Computed values

Crystal	Symmetry	Functional	Result
SnAu2BaSeS3	#1	PET-OMat-S (machine-learned potential)	G_VRH 8.12 GPa; E_VRH 21.88 GPa; Γ-point frequency of the computational cell's topmost phonon branch 316.7 cm-1; mixing energy relative to BaAu2SnS4 and BaAu2SnSe4 in the I222 structure 2.917 meV per atom; Voigt-Reuss-Hill Poisson ratio ν_VRH 0.348; longitudinal wave velocity of the polycrystalline aggregate 2.405 km s⁻¹
CuNi3Pt2	#123	MACE-MPA-0 (machine-learned potential)	G_VRH 83.81 GPa; E_VRH 220.7 GPa; single-crystal elastic constant C11 336.2 GPa; single-crystal elastic constant C12 114.8 GPa; single-crystal elastic constant C13 165.5 GPa; single-crystal elastic constant C33 244.9 GPa
Mo7V5	#12	PET-OMAD-S (machine-learned potential)	G_VRH 69.18 GPa; E_VRH 188.1 GPa; Voigt-Reuss-Hill Poisson ratio ν_VRH 0.359; longitudinal wave velocity of the polycrystalline aggregate 5.930 km s⁻¹; polycrystalline shear wave velocity 2.777 km s⁻¹; elastic Debye temperature θ_D 383.6 K
Ni3PtCu12	Im-3m	PET-OMat-S (machine-learned potential)	G_VRH 56.43 GPa; E_VRH 151.8 GPa; Γ-point frequency of the computational cell's topmost phonon branch 250.6 cm-1; mixing energy relative to PtCu3 and NiCu3 in the Pm-3m structure 5.799 meV per atom; Voigt-Reuss-Hill Poisson ratio ν_VRH 0.345; longitudinal wave velocity of the polycrystalline aggregate 4.903 km s⁻¹